DFT results

a-InGaZnO4 at a low density of 5.53 g/cm³, H atom (neighbours In at 1.94 Å (which has 4 O), In at 1.97 Å (5 O), In at 2.18 Å (4 O); nearest O at 2.46 and 2.47 Å) at an O vacancy holding one H (charge -1; as H on metal; the missing O was bonded to 3 In and 1 Zn; nearest metals In at 1.7 Å, Zn at 2.0 Å, In at 2.5 Å, In at 2.7 Å and In at 2.8 Å) by HSE06 on r2SCAN geometries (remark: such values missed their lab check, which had only other elements; a learned potential made the glass; it may ionize in a larger cell; metals trap two of the electrons, and in HSE06 such forms are almost never as stable as charge +1; the sign means little, as η is near 1) → ²H QCC (C_Q) 0.024 MHz, electric-field-gradient (EFG) asymmetry η 0.90
amorphous In-Ga oxide (In:Ga = 1:5), H atom (neighbours Ga at 1.61 Å (which has 5 O); nearest O at 2.51 and 2.71 Å) at interstitial H (charge -1; as H on metal; nearest metals Ga at 1.6 Å, Ga at 2.6 Å, Ga at 3.1 Å, Ga at 3.2 Å and Ga at 3.3 Å) by HSE06 on r2SCAN geometries (remark: such values missed their lab check, which had only other elements; a learned potential made the glass; usually not the lowest form at this charge) → ²H QCC (C_Q) 0.062 MHz, electric-field-gradient (EFG) asymmetry η 0.06
amorphous multicomponent oxide with In, Ga and Zn cations in a mole ratio of 2:3:1, H atom (of a hydroxyl; nearest O at 0.979 and 1.96 Å; its O has Ga at 1.91 Å (which has 5 O), In at 2.16 Å (6 O)) at interstitial H (charge +1; as a hydroxyl; nearest metals Ga at 2.4 Å, Ga at 2.7 Å, In at 2.7 Å, Zn at 2.8 Å and Ga at 2.9 Å) by HSE06 on r2SCAN geometries (remark: such values missed their lab check, which had only other elements; a learned potential made the glass) → ²H QCC (C_Q) 0.253 MHz, electric-field-gradient (EFG) asymmetry η 0.09
amorphous multicomponent oxide with In, Ga and Zn cations in a mole ratio of 2:1:1, H atom (of a hydroxyl; nearest O at 0.976 and 1.93 Å; its O has In at 2.07 Å (which has 5 O), Zn at 2.15 Å (4 O)) at an O vacancy holding two H (charge +2; as one H on metal and a hydroxyl; the missing O was bonded to 2 In and 2 Zn; nearest metals Zn at 1.9 Å, In at 2.2 Å, In at 2.2 Å, Zn at 2.6 Å and Zn at 3.5 Å) by LAK on r2SCAN geometries (remark: such values missed their lab check, which had only other elements; a learned potential made the glass) → ²H QCC (C_Q) 0.259 MHz, electric-field-gradient (EFG) asymmetry η 0.07
amorphous multicomponent oxide with In, Ga and Zn cations in a mole ratio of 1:4:1, H atom (neighbours Ga at 1.60 Å (which has 4 O), Ga at 2.09 Å (4 O); nearest O at 2.40 and 2.50 Å) at an O vacancy holding one H (charge +1; as H on metal; the missing O was bonded to 3 Ga; nearest metals Ga at 1.8 Å, Ga at 2.0 Å, Ga at 2.2 Å, Ga at 3.1 Å and Zn at 3.1 Å) by HSE06 on r2SCAN geometries (remark: such values missed their lab check, which had only other elements; a learned potential made the glass) → ²H QCC (C_Q) 0.081 MHz, electric-field-gradient (EFG) asymmetry η 0.09
gallium zinc oxide (amorphous, 2 Ga per 1 Zn), H atom (of a hydroxyl; nearest O at 0.983 and 2.01 Å; its O has Ga at 1.94 Å (which has 5 O), Ga at 2.01 Å (5 O)) at interstitial H (charge +1; as a hydroxyl; nearest metals Ga at 2.4 Å, Ga at 2.5 Å, Zn at 2.8 Å, Zn at 2.9 Å and Zn at 3.3 Å) by r²SCAN (remark: such values missed their lab check, which had only other elements; a learned potential made the glass; includes a lasting rearrangement of the glass) → ²H QCC (C_Q) 0.241 MHz, electric-field-gradient (EFG) asymmetry η 0.07
amorphous multicomponent oxide with In, Ga and Zn cations in a mole ratio of 2:2:1, H atom (neighbours In at 1.75 Å (which has 4 O); nearest O at 2.45 and 2.70 Å) at interstitial H (charge -1; as H on metal; nearest metals In at 1.7 Å, Ga at 2.5 Å, Ga at 2.6 Å, Zn at 3.2 Å and Ga at 3.3 Å) by r²SCAN (remark: such values missed their lab check, which had only other elements; a learned potential made the glass; usually not the lowest form at this charge; includes a lasting rearrangement of the glass) → ²H QCC (C_Q) 0.061 MHz, electric-field-gradient (EFG) asymmetry η 0.10
amorphous In-Zn oxide (In:Zn = 1:3), H atom (neighbours Zn at 1.60 Å (which has 3 O), Zn at 1.73 Å (4 O); nearest O at 2.71 and 2.76 Å) at an O vacancy holding two H (charge +2; as one H on metal and a hydroxyl; the missing O was bonded to 2 In and 2 Zn; nearest metals Zn at 1.8 Å, Zn at 2.3 Å, In at 2.5 Å, In at 2.6 Å and Zn at 2.8 Å) by LAK on r2SCAN geometries (remark: such values missed their lab check, which had only other elements; a learned potential made the glass; the sign means little, as η is near 1) → ²H QCC (C_Q) 0.050 MHz, electric-field-gradient (EFG) asymmetry η 0.89
amorphous In-Ga-Zn oxide (In:Ga:Zn = 5:1:6), H atom (neighbours Zn at 1.58 Å (which has 3 O), In at 2.24 Å (3 O); nearest O at 2.40 and 2.73 Å) at an O vacancy holding one H (charge -1; as H on metal; the missing O was bonded to 2 In and 2 Zn; nearest metals Zn at 1.8 Å, In at 2.0 Å, Zn at 2.3 Å, In at 2.7 Å and In at 3.7 Å) by HSE06 on r2SCAN geometries (remark: such values missed their lab check, which had only other elements; a learned potential made the glass; it may ionize in a larger cell; metals trap two of the electrons, and in HSE06 such forms are almost never as stable as charge +1) → ²H QCC (C_Q) 0.058 MHz, electric-field-gradient (EFG) asymmetry η 0.30
In2O3 in the amorphous state, H atom (neighbours In at 1.94 Å (which has 5 O), In at 2.03 Å (5 O); nearest O at 2.48 and 2.59 Å) at an O vacancy holding one H (charge +1; as H on metal; the missing O was bonded to 4 In; nearest metals In at 2.0 Å, In at 2.1 Å, In at 2.4 Å, In at 2.4 Å and In at 3.7 Å) by LAK on r2SCAN geometries (remark: such values missed their lab check, which had only other elements; a learned potential made the glass) → ²H QCC (C_Q) 0.047 MHz, electric-field-gradient (EFG) asymmetry η 0.16
amorphous In-Ga-Zn oxide (In:Ga:Zn = 1:1:2), H atom (neighbours In at 1.81 Å (which has 3 O), Zn at 1.82 Å (3 O); nearest O at 2.92 and 2.96 Å) at an O vacancy holding one H (charge +1; as H on metal; the missing O was bonded to 1 In, 1 Ga and 2 Zn; nearest metals In at 2.0 Å, Zn at 2.3 Å, Zn at 2.4 Å, Ga at 2.7 Å and Zn at 3.5 Å) by r²SCAN (remark: such values missed their lab check, which had only other elements; a learned potential made the glass; includes a lasting rearrangement of the glass) → ²H QCC (C_Q) 0.050 MHz, electric-field-gradient (EFG) asymmetry η 0.50
amorphous multicomponent oxide with In, Ga and Zn cations in a mole ratio of 4:1:1, H atom (neighbours In at 1.80 Å (which has 4 O), In at 2.03 Å (4 O); nearest O at 2.66 and 2.68 Å) at an O vacancy holding one H (charge +1; as H on metal; the missing O was bonded to 4 In; nearest metals In at 2.0 Å, In at 2.1 Å, In at 2.2 Å, In at 2.8 Å and In at 3.7 Å) by r²SCAN (remark: such values missed their lab check, which had only other elements; a learned potential made the glass) → ²H QCC (C_Q) 0.051 MHz, electric-field-gradient (EFG) asymmetry η 0.38
amorphous In-Ga-Zn oxide (In:Ga:Zn = 2:1:2), H atom (of a hydroxyl; nearest O at 1.008 and 1.57 Å; its O has Ga at 1.90 Å (which has 4 O), Zn at 2.06 Å (4 O), Zn at 2.24 Å (5 O)) at interstitial H (charge -1; as a hydroxyl; nearest metals Zn at 2.3 Å, Ga at 2.5 Å, Ga at 2.5 Å, Zn at 2.6 Å and Zn at 2.8 Å) by LAK on r2SCAN geometries (remark: such values missed their lab check, which had only other elements; a learned potential made the glass; metals trap two of the electrons, and in HSE06 such forms are almost never as stable as charge +1) → ²H QCC (C_Q) 0.170 MHz, electric-field-gradient (EFG) asymmetry η 0.10